Formula & Space group & System & Method & Remark & Change in the relaxed work of separation per B atom (its segregation energy from the crystal to the new surface, negative if it embrittles) [eV] & Relative change in the relaxed work of separation (from the pure crystal's) [%] & Relaxed work of separation (both faces together) [J/m²] \\
\hline
MoSi2 & I4/mmm & cleavage through a sheet of interstitial B in the (001) plane, C11b structure, 2.44 B per nm² or 1 per 4 primitive cells of the plane, neutral cell, cut between atomic planes 1.33 Å apart, with Si outermost on both sides & DFT-r2SCAN & not checked against measurements & -2.47 & -19.6 & 3.96 \\